compound	space group	functional	density of states within about 0.2 eV of the Fermi level [states/eV per atom]
InSbO2	R-3m	hybrid DFT (HSE06)	0.136